{"compound": "Cu3Au8Al2", "space_group": "Cmmm", "method": "r2SCAN meta-GGA", "ε1 at 633 nm": -18, "Im(ε) at 633 nm": 6.0}
{"compound": "Sr4ZnSn8", "space_group": "Pmm2", "method": "r2SCAN meta-GGA", "main component Vzz of the EFG tensor at Zn [×10²¹ V/m²]": -0.61, "asymmetry parameter η of the Zn EFG tensor": 0.10, "modulus of the zinc nuclear quadrupole coupling e²Qq/h [MHz]": 1.80, "highest-frequency Zn NQR line [MHz]": 0.539}